aluminum nitride, B_Al-B_Al pair, in its lowest form at each charge / DFT-HSE06 (remark: the pair may not be bound; its two charges lie on unlike sites or axes; not checked against measurements) / (+1/0) charge transition level above the VBM at -1.5% hydrostatic volume change: 1.157 eV / (+1/0) charge transition level above the VBM at +1.5% hydrostatic volume change: 1.388 eV / (+1/0) charge transition level above the VBM at -2% biaxial strain in the (001) plane: 1.136 eV / (+1/0) charge transition level above the VBM at +2% biaxial strain in the (001) plane: 1.411 eV / CTL (+1/0) from the valence band edge at -1% strain, [100] uniaxial loading, most favourable orientation: 1.317 eV / CTL (+1/0) from the valence band edge at +1% strain, [100] uniaxial loading, most favourable orientation: 1.350 eV
4H-silicon carbide in No. 186, B_i, in its lowest form at each charge / DFT-HSE06 (remark: not checked against measurements) / (+3/+2) charge transition level above the VBM at -1.5% hydrostatic volume change: 1.034 eV / (+3/+2) charge transition level above the VBM at +1.5% hydrostatic volume change: 0.985 eV / (+3/+2) charge transition level above the VBM at -2% biaxial strain in the (001) plane: 0.793 eV / (+3/+2) charge transition level above the VBM at +2% biaxial strain in the (001) plane: 1.033 eV / defect level E(+3/+2) − E_v, uniaxially stressed along [100] to -1% strain: 0.915 eV / defect level E(+3/+2) − E_v, uniaxially stressed along [100] to +1% strain: 0.996 eV